Crystal  Space group  System  Theory  Remark  Result
I-precovered Mo(110) (6.2 I per nm²) with adsorbed HCHO  -  slab area 1.12 × 10⁻¹⁴ cm² per cell  rev-vdW-DF2  this method missed its lab check on clean surfaces  adsorption energy (negative if bound) -1.42 eV; change in adsorption energy from the clean surface (positive if weaker) 0.97 eV
monoclinic zirconium oxide  -  nearest-neighbor N_O–Y_Zr pair, ground-state structure at each charge state q  HSE06  not checked against measurements  lowest principal value of the elastic dipole (positive if it expands the crystal) (charge +4, Fermi level at the valence band top) 12.6 eV; middle principal value of the elastic dipole (positive if it expands the crystal) (charge +4, Fermi level at the valence band top) 25.3 eV; highest principal value of the elastic dipole (positive if it expands the crystal) (charge +4, Fermi level at the valence band top) 29.9 eV
the reaction SiH3N(CH3)2* → SiH2N(CH3)2* + H* on Si-terminated TaSi2(10-12) precovered with 6.5 I per nm²  -  1.53 nm² cell  RPBE//rev-vdW-DF2  the surface itself rearranges; an adsorbed state may be short-lived; it may split as it lands; the search may have missed a lower arrangement of the layer; the reactant is unbound in this method, so this means little  activation barrier from the adsorbed reactant 3.10 eV
vacuum-separated ZrO₂ (001) slab containing 6 cation planes and constructed from the antipolar orthorhombic structure (space group Pbca)  -  orientation indexed to a 10.1 × 5.3 × 5.1 Å cell, clean slab, 1 substitutional Al at Zr sites with 1 interstitial H in each 53 Å² lateral cell, dopants in cation layer 1 from the surface  r2SCAN+rVV10  not checked against measurements  mean change on doping in the bond vectors of cation layer 1 (counted from the face near the dopants) 0.23 Å; mean change on doping in the bond vectors of cation layer 2 (counted from the face near the dopants) 0.05 Å; mean change on doping in the bond vectors of cation layer 3 (counted from the face near the dopants) 0.01 Å; mean change on doping in the bond vectors of cation layer 4 (counted from the face near the dopants) 0.01 Å; mean change on doping in the bond vectors of cation layer 5 (counted from the face near the dopants) 0.00 Å; mean change on doping in the bond vectors of cation layer 6 (counted from the face near the dopants) 0.00 Å
the reaction Ru(CH2CHCHCH2)(CO)3* + O* → Ru(CO)3* + CH2CHCHCH2O* on Ru(0001) precovered with 10.1 O per nm²  -  1.59 nm² cell  r2SCAN+rVV10//rev-vdW-DF2  the same calculation in rev-vdW-DF2 missed its lab check on clean surfaces' barriers; a ligand is bound by another atom than usual; the barrier may be too low, as DFT didn't follow the whole path; a lower path may have been missed; only an estimate, as no saddle converged  activation barrier from the separately adsorbed reactants 2.53 eV
wurtzite gallium mononitride  P6₃mc  nearest-neighbor S_N–V_Ga pair, charge +1, spin 3/2, about C3v symmetry, nucleus: Ga with 4 N at 1.93 to 1.94 Å, 1.93 Å from the atom with the most spin, mean of 6 alike  PBEsol on HSE06 geometries  the ground state is unsure; the isotropic part lacks core polarization  isotropic ⁶⁹Ga hyperfine coupling a -30.8 MHz; axial ⁶⁹Ga hyperfine coupling b (A∥ = a + 2b) 0.60 MHz
oxidative attack of aqueous H₂O₂, together with HF, on the Si–Ge bond of the SiGe model cluster SiH₃-GeH₃  -  3 more explicit waters, c(etchant) = 1 mol/L, etchant preassembled, oxidation in multiple steps  LC-ωPBE-D3(BJ)/SMD//B3LYP-D4  this method missed its lab check; in ωB97M-V/SMD it lies below a neighboring minimum, so is no barrier from that side  Gibbs energy of the first transition state relative to the separated reactants (Si-O forms and 4 H transfers, 25 °C) 102.5 kJ/mol
amorphous oxide with a metal composition of In:Ga:Zn = 1:2:1  -  O atom (bonded to 2 Ga and 1 Zn; 3.02 Å from the defect) at interstitial H (charge -1; as H on metal; nearest metals In at 1.7 Å, Ga at 1.8 Å, Ga at 2.5 Å, Zn at 3.1 Å and Ga at 3.4 Å)  r2SCAN  not checked against measurements; a learned potential made the glass; usually not the lowest form at this charge; includes a lasting rearrangement of the glass; without the cell's charged background, about 0.2 eV higher per unit of positive charge; with the core hole its sign may differ  initial-state O 1s binding-energy shift (relative to its element's mean in the defect-free film) 0.25 eV; initial-state O 1s binding-energy shift (relative to the same atom without the defect) 0.33 eV